r2SCAN run on metallic rhodium (Rh) (space group Fm-3m), free-standing 0.76 nm thick (100) film, thickness 4 ML, temperature 300 K, current direction [001] (remark: not checked against measurements; magnetic here, unlike the bulk, perhaps spuriously; functionals differ widely on its moments) finished: conductance per unit width in the ballistic limit (Fermi energy shifted by -0.2 eV) = 18.0 G₀/nm, conductance per unit width in the ballistic limit (Fermi energy shifted by -0.1 eV) = 16.8 G₀/nm, conductance per unit width in the ballistic limit (Fermi energy shifted by +0.1 eV) = 19.2 G₀/nm, conductance per unit width in the ballistic limit (Fermi energy shifted by +0.2 eV) = 20.1 G₀/nm